DFT results

Ba2MgAu6Si in R-3m by r2SCAN+SOC -> D(E) averaged from about 0.4 eV below to about 0.4 eV above EF 0.387 states/eV per atom
Mg₃PdAl₃SnGe in P-6, no. 174 by WC -> E_form -0.35 eV/atom
Ta2W2Se7Te in Pm by r2SCAN+rVV10 -> a 5.907 angstrom, cell length b 3.408 angstrom, c-axis lattice parameter 13.14 angstrom
FePtNi₂ in I4/mmm, no. 139, (100) surface, 5.5 Å film by HSE -> calculated band gap 0.00 eV
ZrTi₃Co₂Ni₂Ge₄ in Pm, no. 6 by r²SCAN -> volume 14.1 Å³/atom
CsScCdCl6 in P312, (11-20) surface, 10.0 Å film by r²SCAN -> calculated Eg^dir 3.698 eV
Cr₃Rh₇ in C2/m, no. 12, (110) surface, 14.4 Å film by r²SCAN (remark: not the ground state; doubtful: it includes the strain energy of another functional's geometry) -> surface energy γ 2.49 J/m²
SrCrMn₂F₈ in Cmmm, no. 65 by HISS (remark: not the ground state) -> maximum local spin moment 4.480 μ_B
K₂AuCoO₄ in Amm2, no. 38, (010) surface, 11.1 Å film by HSE -> surface energy γ 0.21 J/m²
Au₄SiGeO₆ in P1, no. 1 by M05 -> optical transition energy (median) 8.667 eV
CsKS2 in Imm2 by GGA-PBEsol -> bulk modulus 14 GPa
LiAlS2 in R3m by GGA-PBEsol -> calculated band gap 2.21 eV
Mg2Cd2STe3 in C2, As substituting for Te (site 2 of 2), 1 in 12 by GGA-PBEsol (remark: doubtful: the moment doesn't fit the electron count, so bands are partly filled on this k-mesh) -> net magnetic moment of the simulation cell (spin only) 0.889 μ_B, maximum local spin moment 0.310 μ_B
Au₃Ag₃Ga in P6₃/m, no. 176 by GGA-PBEsol -> lowest zone-center optical phonon frequency (negative if imaginary) 55.89 cm^-1
BaRhB in P4/nmm, no. 129, (101) surface, 10.8 Å film by r2SCAN+SOC -> E_vac − EF 3.10 eV
Ga5AlP5Sb in Pmm2, neutral Ga vacancy (site 2 of 5), 24-atom cell, from the pure elements by r²SCAN -> energy of formation 4.59 eV
ScNbSi in P4/nmm, no. 129, Nb_Sc (q = 0) defect, 24-atom cell, from the pure elements by r²SCAN -> energy of formation 0.54 eV
Ru₄Co₄Cu₈Al₁₅Cd in I4mm, no. 107 by AM05 -> D(E) averaged from about 0.4 eV below to about 0.4 eV above EF 0.359 states/eV per atom, maximum local spin moment 0.011 μ_B
Cs₃BAs₂ in C2/c, no. 15 by r²SCAN -> bulk modulus 15 GPa
V₈Ru in I4/mmm, no. 139, (110) surface, 12.6 Å film by r²SCAN -> mean nearest-neighbour distance 2.523 angstrom, distance between the top and bottom atomic planes of the slab 10.40 angstrom, minimum nearest-neighbour distance 2.518 angstrom
baryte-type CsMnO₄, (001) surface, 11.9 Å film by LDA (remark: doubtful: it includes the strain energy of another functional's geometry) -> surface energy γ 0.16 J/m²
corundum-type Ti₂O₃ in R-3c, no. 167, Hf_Ti defect, 1 in 16 by r²SCAN -> a 5.118 angstrom, c-axis lattice parameter 13.84 angstrom, mean dopant-site bond length (CN = 6) 2.088 angstrom, relative change in volume per atom 1.478 %
NbW₃S₄Te₄ in Pm, no. 6, Sc_W defect (next to 1 S), 1 in 6 by r²SCAN -> D(E) averaged from about 0.4 eV below to about 0.4 eV above EF 0.484 states/eV per atom
Ta2TiMo5 in Fmmm by HSE -> D(E) averaged from about 0.4 eV below to about 0.4 eV above EF 0.637 states/eV per atom